Computed values

tetragonal TmFe2Ge2 [No. 139]; GGA-PBEsol (remark: doubtful); mean density of states in a window of roughly ±0.4 eV centred on EF 2.409 states/eV per atom; near-EF spin polarization -77.37 %
fcc Ca [Fm-3m]; GGA-PBEsol; mean density of states in a window of roughly ±0.4 eV centred on EF 1.186 states/eV per atom; isotropically averaged Drude plasma energy 4.106 eV; direction-averaged ρλ 11.81 10⁻¹⁶ Ω m²
NiWNb2Mo4 [P4/nmm], 2 + 2 superlattice; GGA-PBE; mean density of states in a window of roughly ±0.4 eV centred on EF 1.024 states/eV per atom; G_Hill 84.79 GPa; Hill-averaged Young's modulus 226.2 GPa
CsCl-type LiAg [Pm-3m]; GGA-PBE; mean density of states in a window of roughly ±0.4 eV centred on EF 0.298 states/eV per atom; G_Hill 14.02 GPa; Hill-averaged Young's modulus 37.84 GPa; elastic stiffness coefficient c11 47.33 GPa; elastic stiffness coefficient c12 39.09 GPa; elastic stiffness coefficient c44 29.78 GPa
alpha-Zr; r2SCAN+SOC; mean density of states in a window of roughly ±0.4 eV centred on EF 0.962 states/eV per atom
hexagonal TiMoN2 [No. 187]; revTPSS; mean density of states in a window of roughly ±0.4 eV centred on EF 0.312 states/eV per atom
hexagonal HfTiN2 [No. 187]; SCAN; mean density of states in a window of roughly ±0.4 eV centred on EF 0.254 states/eV per atom
tetragonal SrCo2As2 [No. 139]; GGA-PBE; mean density of states in a window of roughly ±0.4 eV centred on EF 0.730 states/eV per atom; near-EF spin polarization 15.88 %; maximum site-projected spin moment 0.517 μ_B